Calculated properties

compound & case & theory & remark & result \\
\hline
a-SiO2 (free OH areal density 1.4 nm⁻²) & one impact of a neutral 25 eV Kr atom, normal incidence, impact line 0.34 Å from an O atom 0.6 Å below the top and 1.46 Å from a Si atom 1.2 Å below the top, slab at 0 K & r2SCAN molecular dynamics & the total energy wasn't well conserved; one trajectory, not a mean; a learned potential made the glass & max. recoil energy (target O atoms) 6.68 eV; max. recoil energy (target Si atoms) 1.65 eV; max. recoil energy (target H atoms) 0.30 eV \\
bare monoclinic HfO2(-111) & one impact of a neutral 5 eV H atom, incident along the normal, on a line that passes 0.80 Å from O 1.2 Å below the top and 1.59 Å from Hf 1.2 Å below the top, slab at 0 K & r2SCAN molecular dynamics & the total energy wasn't well conserved; one trajectory, not a mean & max. recoil energy (target O atoms) 0.30 eV; max. recoil energy (target Hf atoms) 0.09 eV \\